AM05 run on Au2 Ba4 Cu1 Zn1 (space group Cm, monoclinic) (remark: doubtful: it includes the strain energy of another functional's geometry) finished: mixing enthalpy with respect to Pmm2 Ba4Au3Zn and Pmm2 Ba4Cu3Zn = -0.699 meV/atom